HSE06 run on IrRhPb4 in P4/mmm finished: calculated E_g = 0.00 eV